Relaxed structures from a DFT study of the reaction Fe(CO)5 → Fe(CO)4* + CO (neutral ligand's displacement) on hydroxylated α-Al2O3(0001), with 15.3 bridging OH per nm²

They can include metastable forms and reference structures, such as a clean host or a free molecule. Learned potentials proposed many of the starting structures, and made any amorphous part.

A slab (Al49C4FeH21O88), relaxed in r2SCAN+rVV10 with the first 35 atoms held:
163
Lattice="12.5758 0 0 -6.2879 10.891 0 0 0 25" pbc="T T F"
Al 0.001 0 6
Al 8.085 1.556 6
Al 3.594 3.112 6
Al -0.897 4.668 6
Al 7.187 6.224 6
Al 2.696 7.78 6
Al -1.796 9.335 6
O 11.002 0.59 6.137
O 1.299 1.069 6.137
O 3.871 1.453 6.137
O 6.511 2.146 6.137
O 9.383 2.625 6.137
O -0.621 3.009 6.137
O 2.019 3.702 6.137
O 4.892 4.181 6.137
O 7.464 4.565 6.137
O -2.472 5.258 6.137
O 0.401 5.737 6.137
O 2.972 6.121 6.137
O 5.612 6.814 6.137
O -4.091 7.293 6.137
O -1.519 7.677 6.137
O 1.121 8.369 6.137
O 3.994 8.848 6.137
O 6.565 9.233 6.137
O -3.37 9.925 6.137
O -0.498 10.404 6.137
O 2.074 10.788 6.137
Al 5.39 1.038 7.002
Al 0.899 2.594 7.002
Al 8.984 4.149 7.002
Al 4.492 5.705 7.002
Al 0.001 7.261 7.002
Al -4.49 8.817 7.002
Al 3.594 10.373 7.002
Al 2.695 0.518 7.282
Al 10.78 2.074 7.281
Al 6.29 3.631 7.28
Al 1.797 5.187 7.281
Al -2.695 6.743 7.28
Al 5.39 8.299 7.281
Al 0.899 9.855 7.28
O 4.276 0.066 8.28
O 6.789 0.559 8.277
O 9.598 0.932 8.278
O -0.215 1.623 8.28
O 2.297 2.12 8.284
O 5.108 2.491 8.28
O 7.869 3.176 8.28
O 10.383 3.67 8.276
O 0.618 4.045 8.284
O 3.376 4.731 8.286
O 5.888 5.224 8.28
O 8.698 5.599 8.277
O -1.115 6.289 8.277
O 1.401 6.781 8.278
O 4.205 7.153 8.281
O 6.969 7.843 8.28
O -3.093 8.338 8.276
O -0.284 8.712 8.278
O 2.479 9.401 8.278
O 4.992 9.894 8.276
O -4.775 10.269 8.277
Al -0.899 4.668 9.147
Al 0.001 0 9.151
Al 8.087 1.553 9.153
Al 3.599 3.11 9.15
Al 7.188 6.221 9.152
Al 2.694 7.781 9.15
Al -1.797 9.333 9.151
Al 5.392 1.034 9.611
Al 0.896 2.596 9.617
Al 8.979 4.147 9.612
Al 4.49 5.706 9.611
Al -0.005 7.267 9.608
Al -4.495 8.815 9.611
Al 3.591 10.374 9.612
O 8.359 0.118 10.462
O 11.187 0.477 10.465
O 1.115 0.966 10.464
O 3.868 1.676 10.454
O 6.697 2.033 10.462
O 9.199 2.518 10.465
O -0.621 3.235 10.466
O 2.205 3.599 10.502
O 4.696 4.081 10.484
O 7.46 4.787 10.461
O -2.292 5.145 10.463
O 0.207 5.635 10.455
O 2.974 6.328 10.48
O 5.795 6.699 10.467
O 8.298 7.184 10.462
O -1.524 7.899 10.461
O 1.309 8.255 10.462
O 3.808 8.739 10.459
O 6.564 9.458 10.459
O -3.187 9.811 10.463
O -0.683 10.296 10.464
Al 2.695 0.509 11.379
Al 10.781 2.07 11.393
Al 6.299 3.625 11.39
Al 1.769 5.198 11.382
Al -2.697 6.741 11.39
Al 5.396 8.297 11.385
Al 0.901 9.85 11.392
Al 12.554 0.019 11.723
Al 8.065 1.572 11.725
Al 3.587 3.108 11.72
Al -0.932 4.685 11.713
Al 7.165 6.243 11.724
Al 2.678 7.801 11.721
Al -1.817 9.35 11.724
O 6.932 0.442 12.6
H 4.835 0.588 12.64
O 9.605 1.095 12.565
O -0.428 1.537 12.622
O 2.468 1.99 12.615
O 5.128 2.643 12.553
O 7.666 3.096 12.623
O -2.047 3.554 12.607
O 0.616 4.242 12.584
O 6.037 5.107 12.607
H 3.975 5.263 12.619
O 8.704 5.765 12.565
O -1.323 6.207 12.619
O 1.553 6.663 12.59
H -0.58 6.834 12.64
O 4.216 7.327 12.568
O 6.764 7.766 12.615
O -2.949 8.223 12.601
H 7.517 8.379 12.65
O -0.275 8.872 12.563
O 2.272 9.317 12.624
O 5.141 9.776 12.606
O -4.768 10.44 12.567
O -2.216 10.876 12.618
H 0.321 2.151 12.682
H 8.422 3.706 12.653
O 3.224 4.642 12.722
H 3.018 9.939 12.656
H 2.904 1.646 13.401
H -1.672 3.283 13.449
H 6.424 4.821 13.439
H 5.524 9.506 13.445
H 7.279 0.182 13.456
H 9.78 1.323 13.478
H 5.284 2.857 13.474
H 0.688 4.647 13.452
H 8.871 6 13.478
H 1.872 6.429 13.471
H 4.374 7.655 13.454
H -2.592 7.957 13.452
H -0.1 9.091 13.478
H -4.617 10.694 13.477
Fe 3.13 4.567 14.86
C 1.87 3.304 15.035
C 4.39 5.81 15.107
O 1.083 2.516 15.305
O 5.175 6.592 15.404
C 4.221 3.439 15.643
C 2.036 5.642 15.71
O 4.892 2.741 16.272
O 1.369 6.293 16.392

A slab (Al49C4FeH21O88), relaxed in r2SCAN+rVV10 with the first 35 atoms held:
163
Lattice="12.5758 0 0 -6.2879 10.891 0 0 0 25" pbc="T T F"
Al 0.001 0 6
Al 8.085 1.556 6
Al 3.594 3.112 6
Al -0.897 4.668 6
Al 7.187 6.224 6
Al 2.696 7.78 6
Al -1.796 9.335 6
O 11.002 0.59 6.137
O 1.299 1.069 6.137
O 3.871 1.453 6.137
O 6.511 2.146 6.137
O 9.383 2.625 6.137
O -0.621 3.009 6.137
O 2.019 3.702 6.137
O 4.892 4.181 6.137
O 7.464 4.565 6.137
O -2.472 5.258 6.137
O 0.401 5.737 6.137
O 2.972 6.121 6.137
O 5.612 6.814 6.137
O -4.091 7.293 6.137
O -1.519 7.677 6.137
O 1.121 8.369 6.137
O 3.994 8.848 6.137
O 6.565 9.233 6.137
O -3.37 9.925 6.137
O -0.498 10.404 6.137
O 2.074 10.788 6.137
Al 5.39 1.038 7.002
Al 0.899 2.594 7.002
Al 8.984 4.149 7.002
Al 4.492 5.705 7.002
Al 0.001 7.261 7.002
Al -4.49 8.817 7.002
Al 3.594 10.373 7.002
Al 2.695 0.518 7.282
Al 10.78 2.074 7.281
Al 6.29 3.631 7.28
Al 1.797 5.187 7.281
Al -2.695 6.743 7.28
Al 5.391 8.299 7.281
Al 0.899 9.855 7.28
O 4.276 0.066 8.28
O 6.789 0.559 8.277
O 9.598 0.932 8.278
O -0.215 1.623 8.28
O 2.297 2.12 8.284
O 5.108 2.491 8.28
O 7.869 3.176 8.279
O 10.383 3.67 8.277
O 0.619 4.045 8.284
O 3.376 4.731 8.286
O 5.888 5.224 8.28
O 8.698 5.599 8.277
O -1.115 6.289 8.277
O 1.401 6.781 8.279
O 4.205 7.153 8.281
O 6.969 7.843 8.28
O -3.093 8.338 8.276
O -0.284 8.712 8.278
O 2.479 9.401 8.278
O 4.992 9.894 8.276
O -4.775 10.269 8.277
Al -0.899 4.668 9.147
Al 0.001 0 9.151
Al 8.087 1.553 9.153
Al 3.599 3.11 9.15
Al 7.188 6.221 9.152
Al 2.694 7.781 9.15
Al -1.797 9.333 9.151
Al 5.392 1.034 9.611
Al 0.897 2.596 9.617
Al 8.979 4.147 9.611
Al 4.49 5.706 9.611
Al -0.005 7.267 9.608
Al -4.494 8.815 9.611
Al 3.591 10.374 9.612
O 8.359 0.118 10.462
O 11.187 0.477 10.465
O 1.115 0.967 10.464
O 3.868 1.676 10.455
O 6.697 2.033 10.462
O 9.199 2.517 10.465
O -0.62 3.235 10.466
O 2.205 3.599 10.503
O 4.696 4.081 10.484
O 7.46 4.787 10.461
O -2.292 5.145 10.463
O 0.207 5.635 10.455
O 2.974 6.328 10.481
O 5.794 6.699 10.467
O 8.298 7.184 10.462
O -1.524 7.899 10.461
O 1.309 8.255 10.462
O 3.808 8.739 10.46
O 6.564 9.458 10.459
O -3.187 9.811 10.463
O -0.683 10.296 10.464
Al 2.695 0.509 11.379
Al 10.781 2.07 11.393
Al 6.299 3.625 11.39
Al 1.769 5.198 11.382
Al -2.697 6.741 11.39
Al 5.396 8.297 11.385
Al 0.901 9.85 11.392
Al 12.554 0.019 11.723
Al 8.065 1.572 11.725
Al 3.587 3.108 11.72
Al -0.932 4.685 11.713
Al 7.165 6.244 11.724
Al 2.678 7.801 11.72
Al -1.817 9.35 11.724
O 6.931 0.442 12.6
H 4.835 0.589 12.64
O 9.605 1.094 12.565
O -0.428 1.537 12.622
O 2.468 1.99 12.616
O 5.128 2.643 12.553
O 7.666 3.096 12.623
O -2.047 3.554 12.607
O 0.616 4.243 12.584
O 6.038 5.107 12.607
H 3.975 5.263 12.617
O 8.704 5.766 12.565
O -1.323 6.207 12.619
O 1.553 6.663 12.591
H -0.58 6.834 12.64
O 4.216 7.327 12.569
O 6.764 7.766 12.616
O -2.949 8.223 12.601
H 7.518 8.379 12.649
O -0.275 8.872 12.563
O 2.272 9.317 12.624
O 5.142 9.775 12.606
O -4.768 10.441 12.567
O -2.216 10.876 12.618
H 0.321 2.151 12.682
H 8.423 3.706 12.652
O 3.225 4.642 12.722
H 3.018 9.94 12.656
H 2.903 1.648 13.402
H -1.673 3.284 13.45
H 6.427 4.82 13.438
H 5.526 9.505 13.444
H 7.277 0.183 13.457
H 9.782 1.32 13.478
H 5.282 2.86 13.474
H 0.686 4.651 13.451
H 8.871 6 13.478
H 1.874 6.429 13.47
H 4.373 7.656 13.454
H -2.592 7.957 13.452
H -0.099 9.09 13.478
H -4.616 10.694 13.477
Fe 3.135 4.565 14.859
C 1.865 3.312 15.033
C 4.405 5.798 15.104
O 1.074 2.528 15.303
O 5.199 6.572 15.4
C 4.214 3.43 15.646
C 2.05 5.649 15.711
O 4.878 2.727 16.276
O 1.391 6.306 16.395
